Simulation summary

Formula & Space group & System & Functional & Remark & Result \\
\hline
TaNbW2 & Fm-3m & - & LDA & doubtful: it includes the strain energy of another functional's geometry & formation energy -0.05 eV/atom \\
AgAl & Fd-3m & (001) surface, 8.0 Å film & PBEsol & - & vacuum work function 4.41 eV \\
MgSSe$_2$Zn$_2$(11$\bar{2}$0) surface & P3m1 & 6.0 Å slab & r2SCAN & - & E$_{vac}$ − E$_{VBM}$ 6.08 eV \\
RhPd3 & Pm-3m & neutral Rh-on-Pd antisite, 32-atom cell & r2SCAN & - & average outward displacement of the defect's nearest neighbors -0.019 angstrom; maximum host-atom displacement 0.040 angstrom \\
MnBiS2Cl & Pnma & - & r²SCAN+rVV10 & not the ground state & highest spin magnetic moment among all atomic sites 4.511 μB \\
F$_6$Fr$_2$RhTl(110) surface & Fm$\bar{3}$m & 13.1 Å slab & PBEsol & - & CBM depth below vacuum 3.18 eV \\
wurtzite-derived N$_3$PZn$_2$ & - & point defect Ge$_{\mathrm{P}}$, 1 out of 6 & M11 & doubtful & net spin magnetisation per cell 0.250 μB; highest spin magnetic moment among all atomic sites 0.031 μB \\
NiRu$_6$Ta$_5$ & Immm & neutral point defect V$_{\mathrm{Ru}}$ (next to 1 Ni, 5 Ru and 7 Ta), 24-atom host supercell & r²SCAN+rVV10 & - & DOS within ~0.4 eV of E$_F$ 0.547 states/eV per atom \\
Si$_3$VW$_4$ & I4/mcm & - & PBEsol & without LO-TO splitting & maximum zone-center phonon frequency (no LO-TO splitting) 517 cm-1 \\
PoSn(110) surface & F$\bar{4}$3m & 10.2 Å slab & r2SCAN & - & E$_{vac}$ − E$_{VBM}$ 4.97 eV \\
I$_6$K$_2$LaRb & R3 & neutral point defect V$_{\mathrm{K}}$ (site 2 of 2), 30-atom host supercell & r²SCAN+D4 & - & theoretical widest DOS gap near the Fermi level E$_F$ 3.562 eV; theoretical HOMO-LUMO gap 0.000 eV \\
Al$_3$GaPd$_4$ & R3 & neutral point defect Al$_{\mathrm{Ga}}$, 32-atom cell, chemical potentials of the pure elements & WC & doubtful: it includes the strain energy of another functional's geometry & E$_f$ -0.49 eV \\
AlAu$_4$Pd(010) surface & Amm2 & 6.0 Å slab & EAM (force field) & - & surface energy per unit area 1.09 J/m2 \\
Cu$_2$Sn$_3$(0001) surface & P6$_3$/mmc & 18.8 Å slab & PET-OMat-S (machine-learned potential) & - & surface energy per unit area 0.60 J/m2 \\
HfS$_3$Se$_5$Sn$_3$ & P3m1 & point defect Sb$_{\mathrm{S}}$ (site 3 of 3), 1 out of 9 & rVV10 & - & energy of substitution 1.54 eV \\
Co$_4$RuZr$_5$(101) surface & P4/mmm & 9.3 Å slab & r²SCAN+rVV10 & - & theoretical band-gap energy 0.00 eV \\